Calculated properties

1. Hf3N3Zr (space group R3m, rhombohedral): WC density of electronic states g(E) within roughly 0.4 eV on either side of the Fermi level 0.437 states/eV per atom
2. AlCuGaHf (space group Pmmm, orthorhombic), Zn replacing Ga, 1 out of 8: PBEsol density of electronic states g(E) within roughly 0.4 eV on either side of the Fermi level 0.383 states/eV per atom
3. Hf4N3Zn (space group P6_3/mmc, hexagonal), Co replacing Zn, 1 out of 6: r2SCAN+rVV10 density of electronic states g(E) within roughly 0.4 eV on either side of the Fermi level 0.344 states/eV per atom
4. TiNi3Si4 (space group Pmc21), Sb substituting for Si (site 3 of 4), 12.5% Sb: TM density of electronic states g(E) within roughly 0.4 eV on either side of the Fermi level 0.447 states/eV per atom